{"compound": "CoSi₂", "space_group": "Fm3̄m, #225", "system": "randomly distributed Sn_Si substitutional defects, c = 2.9/100 per lattice site, or 4% relative to Si sites only, static ions, directional average", "method": "r²SCAN + Kubo-Greenwood on PBEsol geometries", "remark": "the extrapolation to zero broadening is over 20% unsure", "residual (zero-temperature) resistivity [uOhm cm]": 4.1, "residual electrical resistivity normalized by defect concentration [μΩ cm per % of sites]": 1.4}
{"compound": "bare (0001) surface of β-Si₃N₄", "system": "etch step NF3(g) → 3 F (each on 1 Si) + N (on 1 N), with the surface's Si-N parted, and Si-N and Si-N formed (NF3 breaking its N-F bond), computational cell spanning 1.50 nm² in the surface plane", "method": "r²SCAN+rVV10", "remark": "the surface is metastable, as it has a lower form", "HOMO level of the slab before the etch step (E_vac = 0) [eV]": -6.21, "lowest unoccupied level of the slab relative to the vacuum level before reaction [eV]": -3.34, "change Δp in the outward component of the cell's electric dipole moment from the starting surface to the final state with products adsorbed [e Å]": -0.25}
{"compound": "second intermediate in the aqueous cleavage of the Si-Ge bond of SiH-Ge at a corner of a ten-atom cage cut from silicon and capped with H, as on a (111) face, with Si elsewhere (a cluster model of SiGe) by F⁻", "system": "3 further explicit waters, etchant at 1 mol/L, associative path; at this point: with the bond broken and a new group on the center", "method": "B3LYP-D4/C-PCM", "d(Si–Ge) for the bond to the leaving group [angstrom]": 3.541, "d(Si–F) of the new bond [angstrom]": 1.697, "bond angle between the newly attached and departing groups [°]": 167}
{"compound": "the aqueous cleavage of the Si-C bond of Si(OH)2F-CH3 (a cluster model of a low-k organosilicate) by two HF", "system": "3 further explicit waters, etchant at 1 mol/L, its parts already together, associative path", "method": "B3LYP-D4/C-PCM", "remark": "this method missed its lab check; B3LYP-D4 and ωB97M-V disagree, so the saddle may be misplaced", "Gibbs free energy increase at 25 °C between the two points that define the ωB97M-V barrier [kJ/mol]": 174.0}
{"compound": "β-Ga₂O₃", "space_group": "C2/m, #12", "system": "Ce incorporated on the Ga sublattice (CeGa), octahedral Ga position, defect charge +1, N_defect = 1 x 10^20 cm^-3, carrier scattering of phonons omitted", "method": "PBEsol (partly with r²SCAN force constants) + T-matrix and Boltzmann transport", "remark": "the same calculation in r2SCAN missed its lab check on dopants that give free carriers; the defect's scattering is probably a little low; the longest shear waves are probably too slow", "mean defect-induced phonon scattering rate at 1 THz [ns⁻¹]": 1.6}
{"compound": "SiH₂ on Si-terminated Mo₃Si(110) with 5.9 O atoms per nm² preadsorbed", "system": "1.35 nm² of surface per periodic cell", "method": "rev-vdW-DF2", "remark": "this method missed its lab check on clean surfaces; the layer rearranges into a higher form than its reference, and a lower one may exist", "formation energy relative to SiH₄(g) and H₂(g) [eV]": -0.83, "adsorption energy difference from the bare surface (positive if weaker) [eV]": 0.17}
{"compound": "fluorinated (001) surface of monoclinic HfO₂ with a bridging F coverage of 7.6 nm⁻²", "system": "N atom (bonded to 3 H, and to Hf of the surface; donating an H bond to O) of intact adsorbed NH3, adsorbed at an areal density of 0.95/nm²", "method": "r²SCAN+rVV10", "remark": "one of several forms of this termination; the surface is metastable, as it has a lower form", "d(N–H) [angstrom]": 1.02, "adsorbate–surface N–Hf bond length [angstrom]": 2.33, "H···O hydrogen-bond length (as donor) [angstrom]": 2.15, "z coordinate relative to the highest non-hydrogen atom of the slab without adsorbate [angstrom]": 1.0}
{"compound": "hydrolysis of the Si–N bond in the silicon nitride cluster model Si(NH₂)₃-NH₂ by water in aqueous solution", "system": "associative pathway in pure water, 2 extra explicit H2O", "method": "PBE0-D3(BJ)/SMD//B3LYP-D4", "remark": "this method missed its lab check", "free energy of the pre-reaction complex with respect to the isolated reactants at 25 °C [kJ/mol]": 5.9, "Gibbs free energy of the first transition state (Si-O bond formation) relative to the separated reactants at 25 °C [kJ/mol]": 76.8, "G(adduct intermediate) − G(separated reactants) at 25 °C [kJ/mol]": -8.8, "Gibbs energy of the Si–N cleavage transition state (TS2) at 25 °C measured from the reactants at infinite separation [kJ/mol]": -4.1, "Gibbs free energy change from the separated reactants to the product complex at 25 °C [kJ/mol]": -47.6}
{"compound": "2H-WSe2 (P63/mmc) with Fe on 4.17% of the W sites (6.7×10²⁰ cm⁻³)", "system": "bulk layered crystal, periodic array of neutral dopants, at the undoped r2SCAN+rVV10 lattice, site symmetry -6m2, no spin-orbit coupling", "method": "TASK on r²SCAN+rVV10 geometries", "remark": "not checked against measurements; another form is close in energy, and other methods may prefer it; one dopant per cell can't show mixed charge states", "number of free charge carriers in the host bands per impurity atom": 0.00}
{"compound": "free-standing wurtzite (P6_3mc) AlN(0001) slab with 6 cation layers", "system": "2×2 cell, with 1 × (Cl⁻ added on the positive face and H⁺ added on the negative face) per 33 Å² cell, faces named by its polarization as cut", "method": "r²SCAN+rVV10", "remark": "not checked against measurements; the film left that phase as it relaxed, and what it became depends on the search", "distance between cation planes 1 and 2, counting from the positively polarised side [angstrom]": 2.377, "distance between cation planes 2 and 3, counting from the positively polarised side [angstrom]": 2.734, "distance between cation planes 3 and 4, counting from the positively polarised side [angstrom]": 2.433, "distance between cation planes 4 and 5, counting from the positively polarised side [angstrom]": 2.731, "distance between cation planes 5 and 6, counting from the positively polarised side [angstrom]": 2.375}
{"compound": "monoclinic ZrO₂", "system": "Si incorporated on the Zr sublattice complexed with Al incorporated on the Zr sublattice (SiZr–AlZr), charge 0, spin 1/2, about C1 symmetry, nucleus: Zr with 7 O at 2.04 to 2.36 Å, 2.16 Å from the atom with the most spin", "method": "hybrid DFT (HSE06)", "remark": "a lower, rearranged state exists; the isotropic part is numerically unsure by about 3 MHz; the isotropic part lacks core polarization", "smallest-magnitude principal value of the ⁹¹Zr hyperfine tensor [MHz]": 7.39, "⁹¹Zr hyperfine interaction tensor eigenvalue of second-largest magnitude [MHz]": 8.38, "largest-magnitude principal value of the ⁹¹Zr hyperfine tensor [MHz]": 9.09}
{"compound": "Al₃Zr", "space_group": "I4/mmm, #139", "system": "freestanding 2.8-nm-thick (001)-oriented thin film, D0₂₃, 19 atomic layers, symmetric Al termination, cleaved 2.14 Å above the next Al–Zr plane", "method": "PBEsol on rescaled r²SCAN geometries", "density of states at the Fermi level [states/(eV atom)]": 0.394}
{"compound": "H-transfer step from adsorbed CHC(O)CHCO to the Rh(100) surface, CHC(O)CHCO* → CC(O)CHCO* + H*", "method": "optB88-vdW//rev-vdW-DF2", "remark": "the same calculation in rev-vdW-DF2 missed its lab check", "transition-state energy relative to the adsorbed reactant [eV]": 0.74}
{"compound": "amorphous 3:2:1 indium-gallium-zinc oxide", "system": "In atom (bonded to 5 O; 3.52 Å from the defect) at an O vacancy holding one H (charge +1; as H on metal; the missing O was bonded to 3 In; nearest metals In at 2.0 Å, In at 2.5 Å, In at 3.2 Å, In at 3.3 Å and Ga at 3.5 Å)", "method": "LAK on r²SCAN geometries", "remark": "such values missed their lab check, which had only other elements; a learned potential made the glass", "¹¹⁵In quadrupolar coupling constant C_Q [MHz]": -126}
{"compound": "hydroxylated α-cristobalite SiO₂(101) (single silanols, 4.9 OH/nm²)", "system": "C atom (in a molecule with no bond to the surface; bonded to O and 2 C; one of 4 alike) of intact adsorbed Ni(acac)2, adsorbed at an areal density of 0.61/nm²", "method": "r²SCAN ΔSCF on r²SCAN+rVV10 geometries", "remark": "not checked against measurements; less sure, as electrons probably drifted into a level that the hole pulls down", "core-level C 1s binding-energy shift (relative to C bonded to O and 2 C in gaseous Ni(acac)2) [eV]": 0.64, "final-state (screening) part of the C 1s shift (relative to C bonded to O and 2 C in gaseous Ni(acac)2) [eV]": -0.55}
{"compound": "the aqueous cleavage of the Si-N bond of Si(SiH3)2(NH2)-NHSiH3 (a cluster model of silicon-rich nitride) by HF2⁻", "system": "3 further explicit waters, etchant at 1 mol/L, associative path", "method": "PBE0-D3(BJ)/SMD//B3LYP-D4", "remark": "this method missed its lab check; in ωB97M-V/SMD it lies below a neighboring minimum, so is no barrier from that side", "Gibbs free energy of the first transition state (Si-F bond formation) relative to the separated reactants at 25 °C [kJ/mol]": 37.3, "relative Gibbs energy of the third transition state (hydrogen transfer, 25 °C, separated reactants = 0) [kJ/mol]": 14.0}
{"compound": "Zn₂SnO₄", "space_group": "P4₁22, #91", "system": "Se incorporated on the O sublattice (SeO), 8d site, nearest neighbors 3 Zn + 1 Sn, mean bond length 2.04 Å, Δμ = 0 relative to the pure elements", "method": "hybrid DFT (HSE06)", "remark": "not checked against measurements", "energy of defect formation with the Fermi level at the gap centre [eV]": 3.65, "lowest-formation-energy charge state at midgap [e]": 0.00, "formation energy (charge +4, Fermi level at VBM) [eV]": -0.62, "formation energy (charge +2, Fermi level at VBM) [eV]": 0.97, "formation energy (charge 0, Fermi level at VBM) [eV]": 3.65}
{"compound": "amorphous Si₄₀C₄₄H₆₀ (SiC:H, [H] = 42 at.%)", "system": "reaction Si-CH3 + CH3OH → Si-OCH3 + CH4 of one molecule with one Si-CH3 bond, one 1.87 Å Si–C bond chosen for a low transition state, attacked Si bonded to 1 H and 3 C, leaving C bonded to 3 H and 1 Si at 107°, 112° and 114° to the bond", "method": "r²SCAN+rVV10", "remark": "not checked against measurements; the glass is a bond-switching model", "encounter complex energy relative to the infinitely separated molecule and glass [eV]": -0.13}
{"compound": "clean rutile GeO₂ (110) surface", "system": "ordered monolayer of the amine C10H6F17N (R-NH2 → RNH2*, R = 1H,1H,2H,2H-perfluorodecyl), surface density 2.8 molecules per nm², 1 in each cell", "method": "BEEF-vdW on rev-vdW-DF2 geometries", "remark": "not checked against measurements; sensitive to the slab's thickness", "ΔE_rxn per molecule (vs uncoated surface + gas, negative if favourable) [eV]": -2.25}
{"compound": "Se-site-doped 2H-MoSe₂ (P63/mmc) with an atomic ratio Sb/(Se + Sb) of 2.08% (6.7×10²⁰ cm⁻³)", "system": "layered bulk, ordered array of neutral dopants, undoped r2SCAN+rVV10 cell", "method": "r²SCAN+rVV10", "remark": "not checked against measurements; rough, as the carriers share unlike valleys", "mean lattice strain Δa/a on cell relaxation [%]": 0.033, "Δc/c upon cell relaxation [%]": -0.404, "strain normal to the c axis if the cell were allowed to relax [%]": 0.252, "dopant lattice expansion coefficient β = (Δa/a)/N [Å3]": 0.49, "calculated band gap change due to dopant-induced lattice strain alone [eV]": -0.024}
{"compound": "Mo₃Al", "space_group": "Pm3̄n, #223", "system": "Ti diffusion via vacancies, Mo sublattice, paired with V_Mo, rich limits at the elemental references or the onset of spontaneous vacancy formation, other compounds not considered", "method": "DFT (r2SCAN)", "remark": "this method missed its lab check; an upper bound; diffusion in real samples may be far faster", "Mo-rich activation energy for diffusion via equilibrium vacancies [eV]": 6.81, "Al-rich activation energy for diffusion via equilibrium vacancies [eV]": 6.46}
{"compound": "ZrSiO₄", "space_group": "I4₁/amd, #141", "system": "H interstitial (Hᵢ), charge 0, spin 1/2, about C1 symmetry, nucleus: H with 1 O at 0.99 Å and 1 Zr at 2.53 Å, part of the defect, 2.53 Å from the atom with the most spin", "method": "hybrid DFT (HSE06)", "remark": "this charge is never the stable one", "smallest-magnitude principal value of the ¹H hyperfine tensor [MHz]": 0.56, "intermediate-magnitude principal value of the ¹H hyperfine tensor [MHz]": 2.83, "¹H principal hyperfine coupling constant (largest in magnitude) [MHz]": 16.0}
{"compound": "CH adsorbate on a tetragonal WSi₂(112) slab with Si termination and a pre-existing N adlayer of 12.1 atoms nm⁻²", "system": "1.24 nm² of surface per periodic cell", "method": "rev-vdW-DF2", "remark": "the surface itself rearranges; the layer rearranges into a higher form than its reference, and a lower one may exist; the layer has a lower arrangement that the search missed; may include a further rebuilding of the surface", "d_min(C–Si), adsorbate C to surface Si [angstrom]": 1.80, "d_min(C–W), adsorbate C to surface W [angstrom]": 2.37, "C–H bond length in the adsorbate [angstrom]": 1.09}
{"compound": "a-HfSiO₄", "system": "reaction Si-O + CH3OH → Si-OCH3 + H-O of one molecule with one Si-O bond, one site chosen for a low-lying TS, bond length 1.6 Å, attacked Si neighbors: 4 O, leaving O neighbors: 1 Si + 1 Hf, Si–O–Hf angle: 151°", "method": "r²SCAN+rVV10", "remark": "a learned potential made the glass; the attacked bond doesn't fully break", "zero-point energy (ZPE) contribution to the transition state energy, referenced to the isolated molecule and the empty glass [eV]": -0.03}
{"compound": "pristine ruthenium (0001) surface", "system": "one impact of a neutral 25 eV O atom, incidence: normal, aim offset: 0.1 Å from the highest Ru, impact parameters: 0.10 Å (Ru, top) and 1.48 Å (Ru, 2.0 Å below top), slab: 0 K, depth origin: highest host atom (negative = above)", "method": "r²SCAN molecular dynamics", "remark": "the pseudopotentials make the closest collision's repulsion too high; one trajectory, not a mean", "distance from the projectile to the nearest atom at 22.3 fs [angstrom]": 2.72}
{"compound": "amorphous 1:3:2 indium-gallium-zinc oxide", "system": "In atom (bonded to 6 O; to 5 O without the defect; 2.75 Å from the defect) at interstitial H (charge -1; as a hydroxyl; nearest metals Ga at 2.4 Å, Ga at 2.7 Å, Ga at 2.7 Å, In at 2.7 Å and In at 2.8 Å)", "method": "LAK on r²SCAN geometries", "remark": "such values missed their lab check, which had only other elements; a learned potential made the glass; metals trap two of the electrons, and in HSE06 such forms are almost never as stable as charge +1", "¹¹⁵In quadrupolar coupling constant C_Q [MHz]": 229}
{"compound": "amorphous In-Ga-Zn oxide (In:Ga:Zn = 10:1:1)", "system": "O atom (bonded to 4 In; 2.87 Å from the defect) at an O vacancy with one H 2.5 Å away (charge -1; as H on metal; the missing O was bonded to 2 In and 1 Ga; the metals nearest to the vacant site are In at 1.4 Å, Ga at 1.6 Å, In at 2.2 Å, In at 3.2 Å and In at 3.5 Å)", "method": "HSE06 on r²SCAN geometries", "remark": "such values missed their lab check; a learned potential made the glass; metals trap two of the electrons, and in HSE06 such forms are almost never as stable as charge +1", "nuclear quadrupole coupling constant C_Q of ¹⁷O [MHz]": 2.80}
{"compound": "Si(100)-(2×1) with two H atoms per dimer, one at each end", "system": "C atom (in C7H9Mn; bonded to 3 C and Mn) of the adsorbed product of the step Si-H* + Mn(EtCp)2 → Si-Mn(EtCp)* + EtCpH, adsorbed at an areal density of 0.85/nm²", "method": "HSE06 ΔSCF on r²SCAN+rVV10 geometries", "remark": "not checked against measurements; the free molecule's spin state is unsure; the product may have lower forms", "C 1s binding energy shift relative to C bonded to 4 H in gas-phase CH₄ [eV]": -1.21}
{"compound": "the reaction CHC(O)O* → CC(O)O* + H* on Ir(100)", "method": "harmonic transition-state theory on rev-vdW-DF2", "remark": "this method missed its lab check on barriers", "log10 of the forward rate constant in s⁻¹ at 200 °C": 3.5, "log10 of the forward rate constant in s⁻¹ at 300 °C": 5.2, "log10 of the forward rate constant in s⁻¹ at 400 °C": 6.5, "log10(k_rev/s⁻¹) at 300 °C, per site at unit coverages": 5.5}
{"compound": "surface obtained by adding 3.5 H atoms per nm² to bare W(110)", "system": "recoil ejection of W from the surface, W given momentum along the outward surface normal, 10 W-W and 1 W-H bonds to the rest of the surface, Δz = 1.06 Å below the highest atom, 0.85 nm² cell, 0 K", "method": "DFT (r2SCAN)", "remark": "this method missed its lab check on differences between elements' cohesive energies; the free atom's calculated spin isn't the real one's", "ΔE for removal of neutral W to infinity (all atoms frozen) [eV]": 10.06}
{"compound": "SiH₄* → SiH₃* + H* on Ni/Si-terminated NiSi(111) with 1.7 preadsorbed CH₂CHCH₂ per nm²", "system": "1.16 nm² of surface per periodic cell", "method": "rev-vdW-DF2", "remark": "this method missed its lab check on clean surfaces' barriers; it binds differently on the clean surface; the clean surface's value is doubtful", "ΔΔE_TS (covered − clean, each vs. gas phase) [eV]": -0.10}
{"compound": "hexagonal La₂O₃", "system": "O vacancy complexed with Zr incorporated on the La sublattice (VO–ZrLa), S = 1/2 center of charge 0 and roughly Cs symmetry, on the O site coordinated by 4 La at 2.39 Å on average", "method": "DD-PBE0 on HSE06 geometries", "remark": "this charge is never the stable one", "summed spin population Σρ(La) [electrons]": 0.50, "summed spin population Σρ(O) [electrons]": 0.38, "summed spin population Σρ(Zr) [electrons]": 0.12}